crystal & case & method & remark & result \\
\hline
slab model of the monoclinic HfO2 (011) surface (P21/c, free-standing, 6 cation layers) & without adsorbed species & r2SCAN+rVV10 & not checked against measurements & surface energy γ (mean of both faces) 1.98 J m⁻²; relative energy ΔE referenced to monoclinic P21/c bulk 766.7 meV per cation; abs. face-to-face vacuum-level offset 0.00 eV \\
slab model of the monoclinic ZrO2 (-111) surface (P21/c, free-standing, 5 cation layers) & 1 O adsorbed as peroxide per 44 Å² cell on each surface & one-shot HSE06 on r2SCAN+rVV10 orbitals and geometries & not checked against measurements & surface energy γ (mean of both faces, relative to the crystal and free O2 at 0 K) 1.16 J m⁻²; excess energy over the bulk monoclinic (P21/c) polymorph and free O2 molecules at 0 K 321.0 meV per cation; surface peroxide formation energy E_f per extra O atom (bare slab reference, O2 reservoir, negative if favorable) 0.320 eV; ionisation energy minus that of the adsorbate-free film (taken from the bulk valence band edge, mean of both sides) 0.21 eV \\
slab model of the tetragonal Hf0.5Zr0.5O2 (101) surface (P42/nmc, free-standing, 5 cation layers) & Miller indices referred to a 3.6 × 3.6 × 5.2 Å cell, alternating Hf and Zr planes, under +3% biaxial strain, clean surfaces & r2SCAN+rVV10 & not checked against measurements; it may have no barrier to the lower form; only metastable & surface energy γ (mean of both faces, relative to the equally strained crystal) 1.62 J m⁻²; energy relative to the unstrained bulk monoclinic (P21/c) phase 618.8 meV per cation; ΔE above the lowest-energy configuration found for the same film 19 meV per cation; ΔE_vac (P+ surface minus P− surface) -0.11 eV \\